First-principles data

compound  space group  system  theory  remark  electronic DOS in a window of about ±0.2 eV centered on the Fermi energy [states/eV per atom]
CaAuZn2 (0 0 1) surface  Cmcm, No. 63  film thickness 10.2 Å  HSE06 hybrid DFT  doubtful  0.372